DFT results

* interstitial proton attached to O at the 180° domain wall lying in the (100) plane of the polar o-phase (Pca2₁) of Hf$_{0.5}$Zr$_{0.5}$O$_2$, with the tetragonal pattern kept and the polar layers in register, cations ordered in planes that alternate along c, charge +1, defect at (0.25, 0.75, 0.25) of the non-polar parent's cell, 3-fold O site, one defect per 51 Å² of wall: r2SCAN+rVV10 (remark: not checked against measurements; uncorrected for its images' field, which can attract the wall) absolute value of the defect energy difference between the two domains 0.022 eV
* proton bound to O at the head-to-tail 90° domain wall on (011) in polar orthorhombic (Pca21) HfO2, a twin that exchanges b and c, by the operation (a,c,b), charge +1, defect at (0.25, 0.75, 0.75) of the non-polar parent's cell, 3-fold O site, one defect per 74 Å² of wall: r2SCAN+rVV10 (remark: not checked against measurements; the periodic cell distorts the wall's potential step; uncorrected for its images' field, which can attract the wall) absolute value of the defect energy difference between the two domains 0.000 eV
* 180° domain wall on (100) in ferroelectric orthorhombic Pca2_1 Hf$_{0.5}$Zr$_{0.5}$O$_2$ with Y substituted for Hf at the wall, with the tetragonal pattern kept and the polar layers in register, cations ordered in planes that alternate along c, charge -1, defect at (0, 0, 0) of the non-polar parent's cell, one defect per 51 Å² of wall: PBEsol on r2SCAN+rVV10 geometries (remark: not checked against measurements; the two domains differ here, though by symmetry they shouldn't; uncorrected for its images' field, which can attract the wall) absolute value of the defect energy difference between the two domains 0.028 eV
* V_O at the 180° (100) DW in polar o-phase HfO$_2$ (Pca2_1), with the tetragonal pattern reversed and the polar layers in register, charge +1, defect at (0.25, 0.75, 0.25) of the non-polar parent's cell, 3-fold O site, one defect per 51 Å² of wall: HSE06 on r2SCAN+rVV10 geometries (remark: not checked against measurements; uncorrected for its images' field, which can attract the wall) absolute value of the defect energy difference between the two domains 0.002 eV